crystal  symmetry  method  bulk modulus [GPa]
AlIr₂SrTa  I4̄m2  PBEsol  139
BaO₆SnSrTi  F4̄3m  WC  168
Al₄CrHf  Pmma  PBEsol  111
HRhS₂  Pmn2₁  MACE-MPA-0+D3(BJ) (machine-learned potential)  37
TaVSi  P4/nmm  PET-OMat-S (machine-learned potential)  200
Al₃CuPt  P3m1  PBEsol  135
PdAgZn2  P4/mmm  PBEsol  133
Rh₄Ru  C2/m  r2SCAN  293
Ni2AuIn2  P4/mbm  MACE-MPA-0 (machine-learned potential)  93
B₄CoFe₂La₂Pt  C222  r2SCAN  140
CrMo₂W  P4mm  PET-OMat-S (machine-learned potential)  252
In₃Ni₂Sn  Pn3̄m  r2SCAN  94